According to PBEsol ΔSCF on r²SCAN+rVV10 geometries, a Cl atom (bonded to Mo) of intact adsorbed MoCl5 on bare TiN (100) substrate (surface coverage 0.86 nm⁻²) (remark: its lab check passed, but had no case like this; may be in another magnetic state; a charge-transfer final state, so the main line may lie higher) has a Cl 2p3/2 BE (vs. EF, one-point calibration to experiment) of 197.40 eV.
According to PBEsol ΔSCF on r²SCAN+rVV10 geometries, a Cl atom (in ClH2Si; bonded to Si) of the adsorbed product of the step SiH2Cl2 → SiH2Cl* + Cl* on pristine Mo(110) (surface coverage 0.89 nm⁻²) (remark: its lab check passed, but had no case like this; the product may have lower forms) has a Cl 2p3/2 BE (vs. EF, one-point calibration to experiment) of 199.28 eV.
According to RPBE ΔSCF on r²SCAN+rVV10 geometries, a Cl atom (in ClMoO2; bonded to Mo) of the adsorbed product of the step MoO2Cl2 → MoO2Cl* + Cl* on pristine Rh(111) (surface coverage 1.01 nm⁻²) (remark: its lab check passed, but had no case like this; the product may have lower forms) has a Cl 2p3/2 BE (vs. EF, one-point calibration to experiment) of 198.45 eV.
According to HSE06 ΔSCF on r²SCAN+rVV10 geometries, a Cl atom (bonded to Si; Cl-Si 2.08 Å) of intact adsorbed SiH2Cl2 on Si(100)-(2×1), with one NH2 and one H on each dimer, and every NH2 on the same side of the row (coverage 0.85 per nm²) (remark: its lab check passed, but had no case like this; at best metastable, as a reacted form is lower) has a BE(Cl 2p3/2) relative to E_vac of the surface prior to adsorption (single-line experimental calibration) of 203.80 eV.
At the r²SCAN ΔSCF on r²SCAN+rVV10 geometries level, a Cl atom (in ClSi; bonded to Si) of reacted SiH3Cl (split into ClSi (on Ir and O), 2 × H (on Ir) and OH (with O from the slab, with no bond to the surface)) on (111) surface of iridium with 25% of its fcc hollows occupied by oxygen in a 2×2 superstructure (surface coverage 0.98 nm⁻²) (remark: its lab check passed, but had no case like this; other products may be lower) shows a Cl 2p3/2 BE (vs. EF, one-point calibration to experiment) of 198.72 eV.
According to PBEsol ΔSCF on r²SCAN+rVV10 geometries, a Cl atom (in C2H6ClSi; bonded to Si) of reacted SiMe2Cl2 (split into C2H6ClSi (on Co) and Cl (on Co and Si)) on adsorbate-free CoSi₂(111) cut to expose an intact Si-Co-Si sandwich layer (surface coverage 0.91 nm⁻²) (remark: its lab check passed, but had no case like this; other products may be lower) has a Cl 2p3/2 BE (vs. EF, one-point calibration to experiment) of 198.33 eV.
At the r²SCAN ΔSCF on r²SCAN+rVV10 geometries level, a Cl atom (in Cl2MoO; bonded to Mo, and to Co of the surface) of reacted MoOCl4 (split into Cl2MoO (on Co) and 2 × Cl (on Co)) on bare Co(0001) (coverage 1.19 per nm²) (remark: its lab check passed, but had no case like this; other products may be lower) shows a Cl 2p3/2 BE (vs. EF, one-point calibration to experiment) of 198.68 eV.
At the PBEsol ΔSCF on r²SCAN+rVV10 geometries level, a Cl atom (in Cl3Si; bonded to Si; one of 2 alike) of reacted SiCl4 (split into Cl3Si (on Al and Ni) and Cl (on Al and Ni)) on bare NiAl(110) (coverage 1.08 per nm²) (remark: its lab check passed, but had no case like this; other products may be lower) shows a Cl 2p3/2 BE (vs. EF, one-point calibration to experiment) of 199.11 eV.
At the RPBE ΔSCF on r²SCAN+rVV10 geometries level, a Cl atom (in Cl3Ta; bonded to Ta, and to Ni of the surface; one of 2 alike) of reacted TaCl5 (split into Cl3Ta (on Ni and Si) and 2 × Cl (on Si)) on bare Pnma-NiSi(010) (shortest cell edge along b) (surface coverage 0.89 nm⁻²) (remark: its lab check passed, but had no case like this; the thin slab distorts; the surface is metastable, as it has a lower form; other products may be lower) shows a Cl 2p3/2 BE (vs. EF, one-point calibration to experiment) of 199.26 eV.
According to RPBE ΔSCF on r²SCAN+rVV10 geometries, a Cl atom (bonded to Al and 2 Ru of the surface; one of 2 alike) of reacted SnCl4 (split into Cl2Sn (on Ru) and 2 × Cl (on Al and Ru)) on bare RuAl (110) substrate (surface coverage 1.00 nm⁻²) (remark: its lab check passed, but had no case like this; other products may be lower) has a Cl 2p3/2 BE (vs. EF, one-point calibration to experiment) of 198.90 eV.
At the HSE06 ΔSCF on r²SCAN+rVV10 geometries level, a Cl atom (bonded to Si, and to Hf of the surface; Cl-Si 2.14 Å, Cl-surface Hf 2.99 Å) of intact adsorbed SiCl4 on hydroxylated monoclinic HfO2(-111), with 2.3 terminal OH and 2.3 bridging OH per nm² (coverage 0.76 per nm²) (remark: its lab check passed, but had no case like this; at best metastable, as a reacted form is lower) shows a BE(Cl 2p3/2) relative to E_vac of the surface prior to adsorption (single-line experimental calibration) of 204.94 eV.
At the r²SCAN ΔSCF on r²SCAN+rVV10 geometries level, a Cl atom (bonded to Zr; one of 4 alike) of intact adsorbed ZrCl4 on α-cristobalite SiO2(101) with 4.9 F per nm² (coverage 0.61 per nm²) (remark: its lab check passed, but had no case like this) shows a BE(Cl 2p3/2) relative to E_vac of the surface prior to adsorption (single-line experimental calibration) of 205.22 eV.